Simulation summary

crystal & space group & method & volume [Å³ per atom] \\
\hline
Ta3NbO10 & Cm & DFT (PBEsol) & 13.8 \\